DFT results

Within WC, CsMn₂P₂ (No. 139) (no spin) (remark: doubtful: it includes the strain energy of another functional's geometry) is found to have an energy referenced to the solution from a ferromagnetic initial guess of 223.8 meV per Mn atom.